The reaction P=O + H2 → P(H)-OH of one molecule with one P=O bond in Si₃₂P₄O₇₄ model of phosphosilicate glass with one phosphorus atom per eight silicon atoms (at one 1.45 Å double bond between the attacked P (bonded to 4 O) and O (bonded to 1 P), selected for its low transition state) was studied in r²SCAN+rVV10 (remark: the glass is a bond-switching model; the highest of 2 saddles; a higher saddle may lie on the way), where its calculated electronic gap of the cell at k = 0 in the transition state (TS) equals 5.38 eV.

Within PBE0-D3(BJ) on r²SCAN+rVV10 geometries, the reaction Si-N + HBr → Si-Br + H-N of one molecule with one Si-N bond in amorphous Hf2Si2O5N2 (at one 1.72 Å bond picked as typical, with the attacked Si bonded to 2 O and 2 N, and the leaving N to 3 Si at angles of 109° and 128° to the bond) (remark: a learned potential made the glass) is found to have a calculated electronic gap of the cell at k = 0 before the gas molecule enters of 4.96 eV.

The reaction Ta-O + HCl → Ta-Cl + H-O of one molecule with one Ta-O bond in Ta₂O₅ with an amorphous structure (for cleavage of one 2.01 Å bond selected for a low transition-state energy, where the attacked Ta has 5 O neighbors and the departing O has 3 Ta neighbors, with angles of 100° and 141° to the bond at that O) was studied in r²SCAN+rVV10 (remark: a learned potential made the glass; the attacked bond doesn't fully break), where its calculated electronic gap of the cell at k = 0 in the transition state (TS) equals 3.60 eV and its calculated product-state energy gap of the cell at the Gamma point equals 3.44 eV.

Within PBE0-D3(BJ) on r²SCAN+rVV10 geometries, the reaction Si-O + H2S → Si-SH + H-O of one molecule with one Si-O bond in La₂Si₂O₇ with an amorphous structure (for one 1.61 Å Si–O bond chosen for a low-energy transition state, attacked Si bonded to 4 O, leaving O bonded to 1 Si and 2 La at 99° and 109° to that bond) (remark: a learned potential made the glass) is found to have a calculated electronic gap of the cell at k = 0 before the gas molecule enters of 6.96 eV and a calculated Eg(Γ) of the cell in the reactant complex of 6.91 eV.

Within r²SCAN+rVV10, the reaction In-O + HCl → In-Cl + H-O of one molecule with one In-O bond in InGaZnO₄ with an amorphous structure (one representative 2.09 Å In–O bond, attacked In bonded to 5 O, leaving O bonded to 1 Ga, 1 Zn and 1 In at 102° and 137° to the bond) (remark: a learned potential made the glass) is found to have a calculated electronic gap of the cell at k = 0 before the gas molecule enters of 1.49 eV.

Within PBE0-D3(BJ) on r²SCAN+rVV10 geometries, the reaction Si-Si + H2S → Si-SH + H-Si of one molecule with one Si-Si bond in a-Si:H with 10 at.% H (H₁₂Si₁₀₈ model) (Si bonded to 4 Si is attacked and Si bonded to 4 Si leaves, its back bonds at 94°, 120° and 124° to the one 2.39 Å bond chosen for a low TS) (remark: a learned potential made the glass) is found to have a calculated electronic gap of the cell at k = 0 before the gas molecule enters of 2.33 eV, a calculated Eg(Γ) of the cell in the reactant complex of 2.23 eV, a calculated electronic gap of the cell at k = 0 in the transition state (TS) of 2.21 eV and a calculated product-state energy gap of the cell at the Gamma point of 2.27 eV.

The reaction Si-O + HBr → Si-Br + H-O of one molecule with one Si-O bond in H-free amorphous silicon oxycarbide with 9 at.% C (Si₄₂C₁₀O₆₄ model) (site selected for a low-energy activated complex, Si–O distance 1.68 Å, first shell of 3 O and 1 C for the attacked Si and 2 Si for the leaving O, Si–O–Si = 125°) was studied in PBE0-D3(BJ) on r²SCAN+rVV10 geometries (remark: the glass is a bond-switching model), where its calculated electronic gap of the cell at k = 0 before the gas molecule enters equals 7.16 eV, its calculated Eg(Γ) of the cell in the reactant complex equals 6.85 eV, its calculated electronic gap of the cell at k = 0 in the transition state (TS) equals 5.59 eV and its calculated product-state energy gap of the cell at the Gamma point equals 7.01 eV.

Within PBE0-D3(BJ) on r²SCAN+rVV10 geometries, the reaction Ti-O + CH3OH → Ti-OCH3 + H-O of one molecule with one Ti-O bond in TiO₂ with an amorphous structure (one bond chosen as representative, 1.97 Å long, coordination 6 O at the attacked Ti and 3 Ti at the leaving O, angles to the bond at that O 102° and 145°) (remark: a learned potential made the glass) is found to have a calculated electronic gap of the cell at k = 0 before the gas molecule enters of 4.97 eV and a calculated Eg(Γ) of the cell in the reactant complex of 4.82 eV.

Within PBE0-D3(BJ) on r²SCAN+rVV10 geometries, the reaction Si-O + HBr → Si-Br + H-O of one molecule with one Si-O bond in non-crystalline SiOₓ of composition x = 1.75 (Si₄₀O₇₀ cell) (one bond chosen as representative, 1.62 Å long, coordination 4 O at the attacked Si and 2 Si at the leaving O, angle at that O 127°) (remark: the glass is a bond-switching model; the attacked bond doesn't fully break) is found to have a calculated electronic gap of the cell at k = 0 in the transition state (TS) of 6.38 eV and a calculated product-state energy gap of the cell at the Gamma point of 6.53 eV.

Within r²SCAN+rVV10, the reaction S-S + H2O → S-OH + H-S of one molecule with one S-S bond in GeS₂ with an amorphous structure (single 2.06 Å S–S bond, a low-TS choice, attacked S linked to 1 S and 1 Ge, leaving S linked to 1 S and 1 Ge at an angle of 100° to the bond) (remark: a learned potential made the glass) is found to have a calculated electronic gap of the cell at k = 0 before the gas molecule enters of 1.50 eV, a calculated Eg(Γ) of the cell in the reactant complex of 1.52 eV and a calculated product-state energy gap of the cell at the Gamma point of 1.53 eV.

Within PBE0-D3(BJ) on r²SCAN+rVV10 geometries, the reaction Si-N + H2 → Si-H + H-N of one molecule with one Si-N bond in hydrogenated amorphous silicon carbon nitride (SiCN:H) with 21 at.% H (model composition Si₄₆N₃₂C₂₆H₂₈) (one reaction site chosen for its low-lying saddle point, scissile bond 1.87 Å, target Si with a first shell of 3 N and 1 C, leaving N shared by 3 Si at 108° and 133° to the scissile bond) (remark: the glass is a bond-switching model; this glass's gap and easiest reactions may be those of defects) is found to have a calculated electronic gap of the cell at k = 0 before the gas molecule enters of 4.64 eV, a calculated Eg(Γ) of the cell in the reactant complex of 4.63 eV, a calculated electronic gap of the cell at k = 0 in the transition state (TS) of 4.63 eV and a calculated product-state energy gap of the cell at the Gamma point of 4.60 eV.

The reaction As-Se + H2 → As-H + H-Se of one molecule with one As-Se bond in As₂Se₃ with an amorphous structure (single site chosen for a low-energy product: bond length 2.52 Å, As under attack with 3 Se neighbors, departing Se with 2 As neighbors and a bond angle of 87°) was studied in PBE0-D3(BJ) on r²SCAN+rVV10 geometries (remark: a learned potential made the glass), where its calculated electronic gap of the cell at k = 0 before the gas molecule enters equals 2.62 eV, its calculated Eg(Γ) of the cell in the reactant complex equals 2.62 eV, its calculated electronic gap of the cell at k = 0 in the transition state (TS) equals 2.57 eV and its calculated product-state energy gap of the cell at the Gamma point equals 2.57 eV.